LDA predicts that Si [Pm-3m] has a N(E) within ~0.2 eV of E_F of 0.423 states/eV per atom and a mean magnitude of the group velocity on the Fermi surface of 13.15 10⁵ m/s.

revPBE predicts that TiYAl2O6 [P4/mmm] (on the lattice of LuYAl2O6) has a N(E) within ~0.2 eV of E_F of 0.272 states/eV per atom, a spin polarization near E_F of 100 % and a highest spin moment of any atom of 0.908 μB.

RPBE predicts that TaV2N3 [P-6m2] (on the lattice of TaNb2N3) (remark: doubtful) has a N(E) within ~0.2 eV of E_F of 0.127 states/eV per atom.

LDA predicts that CrMoN2 [P-3m1] (remark: doubtful) has a N(E) within ~0.2 eV of E_F of 0.681 states/eV per atom and a mean magnitude of the group velocity on the Fermi surface of 4.364 10⁵ m/s.

PBE predicts that ZrTa2WC4 [Cmmm] ((010) biaxial strain, ε_∥ = +3%, ε_⊥ = 0) has a N(E) within ~0.2 eV of E_F of 0.337 states/eV per atom, an energy difference ΔE with respect to the unstrained lattice of 46.39 meV per atom and a direction-averaged in-plane stress σ_ip (positive for tension) of 20.40 GPa.

r2SCAN+rVV10 gives SnSi2CGe2 [I-4m2] a N(E) within ~0.2 eV of E_F of 0.209 states/eV per atom.

WC+SOC gives B2 RhAl [Pm-3m] a N(E) within ~0.2 eV of E_F of 0.245 states/eV per atom.

PBE gives Li2PtGa [F-43m] a N(E) within ~0.2 eV of E_F of 0.345 states/eV per atom, a mean magnitude of the group velocity on the Fermi surface of 8.531 10⁵ m/s, a Hill shear modulus of 32.49 GPa, a Hill Young's modulus E_H of 86.18 GPa, an elastic stiffness constant C11 of 99.10 GPa and an elastic stiffness constant C12 of 74.40 GPa.

r²SCAN gives rock-salt InP [Fm-3m] a N(E) within ~0.2 eV of E_F of 0.493 states/eV per atom and a mean magnitude of the group velocity on the Fermi surface of 7.116 10⁵ m/s.

PW91 gives B2 YRh [Pm-3m] (at 2 GPa) (remark: doubtful) a N(E) within ~0.2 eV of E_F of 0.540 states/eV per atom and a mean magnitude of the group velocity on the Fermi surface of 4.823 10⁵ m/s.

AM05 predicts that an atomically thin sheet of TaAsCl (uniaxially strained by +3.2% along a shortest lattice vector) (remark: doubtful: the cells may differ in a second way, such as a distortion that only some of them made, so their differences needn't come from the stated change) has a N(E) within ~0.2 eV of E_F of 0.395 states/eV per atom.

PBE predicts that cubic BaPbO3 [Pm-3m] has a N(E) within ~0.2 eV of E_F of 0.123 states/eV per atom.

AM05 gives Ta2S5 [Cmmm] (at p = 3 GPa) a N(E) within ~0.2 eV of E_F of 0.528 states/eV per atom.

LAK predicts that Ni3Cu3Sn2 [Amm2] (+2.4% equibiaxial strain in (100)) has a N(E) within ~0.2 eV of E_F of 0.556 states/eV per atom, an energy difference ΔE with respect to the unstrained lattice of 7.961 meV per atom and a direction-averaged in-plane stress σ_ip (positive for tension) of 4.111 GPa.

LDA gives Co2Pd [P-3m1] (-0.75% equibiaxial strain in (0001)) a N(E) within ~0.2 eV of E_F of 0.876 states/eV per atom, a mean magnitude of the group velocity on the Fermi surface of 3.739 10⁵ m/s, a spin polarization near E_F of -53.23 %, a highest spin moment of any atom of 1.670 μB, an energy difference ΔE with respect to the unstrained lattice of 2.129 meV per atom and a direction-averaged in-plane stress σ_ip (positive for tension) of -3.921 GPa.

rSCAN gives niobium monocarbide (NbC) [P-6m2] a N(E) within ~0.2 eV of E_F of 0.783 states/eV per atom and a mean magnitude of the group velocity on the Fermi surface of 3.734 10⁵ m/s.

rev-vdW-DF2 gives LiAg3Pd2H4 [Amm2] (under uniaxial strain of -1% in the [100] direction) a N(E) within ~0.2 eV of E_F of 0.131 states/eV per atom.

r2SCAN+D3(BJ) predicts that AlB3N3As [P3m1] (at 1 GPa) has a N(E) within ~0.2 eV of E_F of 0.197 states/eV per atom.

PBE gives Li2InPb [Fm-3m] (remark: doubtful) a N(E) within ~0.2 eV of E_F of 0.369 states/eV per atom and a mean magnitude of the group velocity on the Fermi surface of 11.10 10⁵ m/s.

PBE+SOC gives α′-Ag3In [Pm-3m] a N(E) within ~0.2 eV of E_F of 0.307 states/eV per atom and a mean magnitude of the group velocity on the Fermi surface of 12.17 10⁵ m/s.

LDA gives Al2B2N3Sb [Amm2] (at 4 GPa) a N(E) within ~0.2 eV of E_F of 0.163 states/eV per atom.

PBE+SOC gives ZrSnSe4 [P-4m2] a N(E) within ~0.2 eV of E_F of 0.202 states/eV per atom.

PBEsol predicts that ThIrPb [P-62m] has a N(E) within ~0.2 eV of E_F of 0.264 states/eV per atom.

LDA gives BeSiN2 [P-6m2] a N(E) within ~0.2 eV of E_F of 0.104 states/eV per atom.